First-principles data

| formula | symmetry | system | method | remark | result | observed |
|---|---|---|---|---|---|---|
| In4 O9 Sc2 | P-3c1, No. 165 | (01-12) face, slab: large | DFT (r2SCAN) | - | adsorption energy E_ads of H at the r2SCAN level 0.034 eV | - |
| Ge2 Pr3 Ru2 | Pbcm, No. 57 | - | DFT (r2SCAN) | - | mean atomic volume 22.6 Å³/atom | - |
| Sr2NiZn | R3m | (0001) surface | the study of adsorption in the RPA (on RPBE's orbitals and structures) | - | RPA energy of atop CO relative to its most stable non-atop site 0.21 eV | - |
| Ga2 Pd2 Sr1 | P4/nmm, No. 129 | - | DFT (r2SCAN) | - | modulus of elasticity in shear 21 GPa; modulus of elasticity in tension 58 GPa | - |
| O8 Sm1 Tl1 W2 | C2/c, No. 15 | neutral vacancy on the O sublattice (V_O), at the O-rich extreme | DFT (r2SCAN) | - | formation energy E_f 5.40 eV | - |
| Cd1 Cu2 Ge1 S2 Se2 | C2, No. 5 | - | hybrid DFT (HSE06) | - | p-type Fermi surface complexity factor calculated with the HSE06 hybrid functional 1.3; smallest eigenvalue of the HSE06 hole effective mass tensor 0.43 m_e; maximum effective mass of holes over all directions with the HSE06 hybrid functional 1.31 m_e; smallest HSE06-calculated vertical energy distance from the hole band to the next band near the VB edge 0.04 eV; assured hole complexity factor calculated with the HSE06 hybrid functional 1.3; assured HSE06 hole DOS effective mass 0.79 m_e | - |
| O24 Sb1 Sc7 Y8 | P-1, No. 2 | - | r²SCAN0 | - | formation enthalpy -3.70 eV atom⁻¹ | - |
| Ag2HgSiO4 | Fmm2 | - | hybrid DFT (HSE06) | - | mean atomic volume 14.6 Å³/atom | - |
| HgCdO2 | C2/m | carriers: both | hybrid DFT (HSE06) | or more | minimum vertical separation between the two lowest conduction bands near the CBM (HSE06) 3 eV | - |
| In2 O5 Zn2 | R3m, No. 160 | - | hybrid DFT (HSE06) | - | calculated band gap 2.47 eV | In2 O5 Zn2 (phase not stated): band gap 2.9 eV (3.6e+20 carriers per cm³) |
| rutile (titania) | - | - | DFT (r2SCAN) | - | magnetic moment per atom 0.00 μB/atom | - |
| Al1 Ge1 Ta1 | Fdd2, No. 43 | - | DFT (r2SCAN) | - | modulus of elasticity in shear 101 GPa; modulus of elasticity in tension 251 GPa | - |
| Ga1 Mn2 O6 Sb1 | R3, No. 146 | - | r²SCANh | - | mean atomic volume 11.2 Å³/atom | - |
| Co2 La2 Mg1 | Cmmm, No. 65 | (010) face | DFT (PBEsol) | - | γ_surf 0.71 J/m^2 | - |
| double perovskite strontium yttrium tantalate | - | - | DFT (r2SCAN) | - | high-frequency dielectric constant ε∞ (r2SCAN) 4.04 | - |
| BaCaTi2O6 | Amm2 | - | hybrid DFT (HSE06) | - | calculated minimum vertical gap between the valence and conduction bands 4.41 eV; calculated band gap including spin-orbit coupling 3.66 eV | - |